Calculated properties

Crystal  Space group  Functional  Remark  Highest Γ-point phonon frequency [1/cm]
PtPdSi  F-43m  DFT (PBE)  without LO-TO splitting  312
tetragonal MoTa2W2  I4mm  DFT (PBE)  without LO-TO splitting  242
trigonal CdHgSeTe  P3m1  Stillinger-Weber (force field)  without LO-TO splitting  240
monoclinic BaMg2Sr  Cm  PET-MAD-S 1.6 (machine-learned potential)  without LO-TO splitting  192
Ti2ZnSi  Pmmm  DFT (PBEsol)  without LO-TO splitting  331
orthorhombic GeMoSi5W2  Fmm2  PET-MAD-S 1.6 (machine-learned potential)  without LO-TO splitting  425
AgCuAl3  P3m1  EAM (force field)  without LO-TO splitting  288
TiVMnFe  P4mm  DFT (PBEsol)  without LO-TO splitting  391
monoclinic MoSi4W  C2/m  PET-MAD-S 1.6 (machine-learned potential)  without LO-TO splitting  435
FePtNi2  P-6m2  SevenNet-l3i5 (machine-learned potential)  without LO-TO splitting  331
Hf4AgCu  C2/m  PET-MAD-S 1.6 (machine-learned potential)  without LO-TO splitting  170
Pd2GeSi  Pmn21  SevenNet-l3i5 (machine-learned potential)  without LO-TO splitting  326